Simulation summary

Task: estimate the r2SCAN result for H as an interstitial at the interface of CoSi2(001) on Si(001), with half a plane of Co (0.84×10¹⁴ per cm²) (remark: the contact is strongly strained; an idealized interface; this method failed its lab check).
Answer: segregation energy (from the interior of Si) -1.87 eV and segregation energy (from the interior of CoSi2) -0.98 eV

Q: What does r2SCAN give for nitrogen substituted for arsenic at the interface of In₀.₂₅Ga₀.₇₅As grown on GaAs(001) (0.78×10¹⁴ per cm²)?
A: The segregation energy (from the interior of GaAs) is -0.19 eV, the segregation energy (from the interior of In0.25Ga0.75As) is 0.01 eV and the shift of the band offsets (In0.25Ga0.75As less GaAs) is 0.01 eV.

Task: estimate the r2SCAN result for Na as an interstitial at the interface of Si0.5Ge0.5 on Si(110) (0.6×10¹⁴ per cm²) (remark: the alloy is an ordered stand-in).
Answer: segregation energy (from the interior of Si) -0.31 eV and segregation energy (from the interior of Si0.5Ge0.5) 0.02 eV

Q: What does HSE06 give for Si-site Ga at the interface of TiSi₂(111) (C54 structure) with silicon (001) (1.12×10¹⁴ per cm²) (remark: the reference site may not be converged; an idealized interface; the same calculation in r2SCAN failed its lab check)?
A: The segregation energy (from the interior of Si) is -1.18 eV, the segregation energy (from the interior of C54-TiSi2) is -0.80 eV and the partition energy (inside C54-TiSi2 less inside Si) is -0.38 eV.

Q: What does r2SCAN give for Bi_Si substitutional impurity at the MoSi₂(110)∥Si(001) interface (0.56×10¹⁴ per cm²) (remark: a nearly equal site gives another shift; the reference site may not be converged; an idealized interface; this method failed its lab check)?
A: The segregation energy (from the interior of Si) is -0.91 eV and the segregation energy (from the interior of MoSi2) is -3.29 eV.

Q: What does r2SCAN give for Cl interstitial at the Er₃Si₅/Si interface with Er₃Si₅(112̄1) ∥ Si(001) (1.69×10¹⁴ per cm²) (remark: another sort of site lies lower; a nearly equal site gives another shift; a lone dopant may differ; an idealized interface; this method failed its lab check)?
A: The segregation energy (from the interior of Si) is -3.91 eV, the segregation energy (from the interior of Er3Si5) is -2.00 eV, the partition energy (inside Er3Si5 less inside Si) is -1.91 eV and the shift of the electron barrier (doped less clean) is -0.40 eV.

Task: estimate the r2SCAN result for substitutional Sn on the Ga site at the Pt(110)/β-Ga₂O₃(100) interface (0.94×10¹⁴ per cm²) (remark: the reference site may not be converged; an idealized interface; this method failed its lab check on Si and Ge).
Answer: segregation energy (from the interior of β-Ga2O3) -1.34 eV

Q: What does HSE06 give for Bi_Si substitutional impurity at the Ti₅Si₃(0001)∥Si(111) interface (1.95×10¹⁴ per cm²) (remark: a nearly equal site gives another shift; the contact is strongly strained; the reference site may not be converged; this method puts another site lower; an idealized interface; the same calculation in r2SCAN failed its lab check)?
A: The segregation energy (from the interior of Si) is -1.27 eV, the segregation energy (from the interior of Ti5Si3) is -1.04 eV and the partition energy (inside Ti5Si3 less inside Si) is -0.23 eV.

Task: estimate the r2SCAN result for NiSi(100) film on Si(111) substrate, Sc on the Ni site at the interface (1.3×10¹⁴ per cm²) (remark: another sort of site lies lower; the contact is strongly strained; an idealized interface; this method failed its lab check).
Answer: segregation energy (from the interior of NiSi) -1.26 eV

Task: estimate the r2SCAN result for N in place of Si at the interface of PtSi(001) on Si(001) (0.84×10¹⁴ per cm²) (remark: another sort of site lies lower; the reference site may not be converged; an idealized interface; this method failed its lab check).
Answer: segregation energy (from the interior of Si) -1.83 eV, segregation energy (from the interior of PtSi) -2.66 eV and partition energy (inside PtSi less inside Si) 0.82 eV

Task: estimate the r2SCAN result for palladium contact on GaAs, Pd(001)/GaAs(001), with germanium on the gallium site at the interface (1.56×10¹⁴ per cm²) (remark: the reference site may not be converged; an idealized interface; this method failed its lab check on Si and Ge).
Answer: segregation energy (from the interior of GaAs) -1.29 eV

Q: What does HSE06 give for S_Si substitutional impurity at the MoSi₂(110)∥Si(001) interface (1.12×10¹⁴ per cm²) (remark: a lone dopant may differ; an idealized interface; the same calculation in r2SCAN failed its lab check)?
A: The segregation energy (from the interior of MoSi2) is -2.71 eV and the shift of the electron barrier (doped less clean) is -0.42 eV.

Q: What does r2SCAN give for Li as an interstitial at the interface of SiO2 on Si(001), abrupt model (1.69×10¹⁴ per cm²) (remark: a lone dopant may differ; an idealized interface; this method failed its lab check)?
A: The segregation energy (from the interior of Si) is -0.90 eV.

Task: estimate the r2SCAN result for C_Si substitutional impurity at the NiSi(010)∥Si(001) interface (0.84×10¹⁴ per cm²) (remark: another sort of site lies lower; an idealized interface; this method failed its lab check).
Answer: segregation energy (from the interior of Si) -0.77 eV, segregation energy (from the interior of NiSi) -2.66 eV and shift of the electron barrier (doped less clean) 0.02 eV